We ran r²SCAN on Ca<sub>2</sub>YNi<sub>6</sub>Zn<sub>9</sub> [No. 191] and found that its wavelength of the reflectance dip is 430 nm and its reflectivity at the bottom of the spectral dip is 49 %. We ran r²SCAN on RhIrZnSn [No. 216] and found that its wavelength of the reflectance dip is 660 nm and its reflectivity at the bottom of the spectral dip is 45 %. When BaMgSb<sub>2</sub> [No. 129] is calculated with r2SCAN+rVV10, the wavelength of the reflectance dip is 650 nm and the reflectivity at the bottom of the spectral dip is 19 %. We ran r²SCAN on MgHf<sub>3</sub>Ru<sub>4</sub> [No. 123] and found that its wavelength of the reflectance dip is 460 nm and its reflectivity at the bottom of the spectral dip is 44 %. We ran r²SCAN on CaCuSn<sub>2</sub> [No. 11] and found that its wavelength of the reflectance dip is 470 nm and its reflectivity at the bottom of the spectral dip is 49 %. When Ru<sub>4</sub>RhGa<sub>5</sub> [No. 123] is calculated with r²SCAN, the wavelength of the reflectance dip is 620 nm and the reflectivity at the bottom of the spectral dip is 32 %. We ran r²SCAN on MgAg<sub>2</sub> [No. 63] and found that its wavelength of the reflectance dip is 410 nm and its reflectivity at the bottom of the spectral dip is 53 %. When CaZn<sub>3</sub>Si [No. 74] is calculated with r²SCAN, the wavelength of the reflectance dip is 670 nm and the reflectivity at the bottom of the spectral dip is 48 %. We ran r²SCAN on AgAu5 [Cmmm] and found that its wavelength of the reflectance dip is 420 nm and its reflectivity at the bottom of the spectral dip is 40 %. We ran r²SCAN on Ag<sub>3</sub>GaAl<sub>2</sub> [No. 59] and found that its wavelength of the reflectance dip is 670 nm and its reflectivity at the bottom of the spectral dip is 70 %. When Zr<sub>2</sub>S<sub>3</sub> [No. 11] is calculated with r²SCAN, the wavelength of the reflectance dip is 530 nm and the reflectivity at the bottom of the spectral dip is 15 %. When Ti4Zn2In5 [P2/m] is calculated with r²SCAN, the wavelength of the reflectance dip is 400 nm and the reflectivity at the bottom of the spectral dip is 41 %.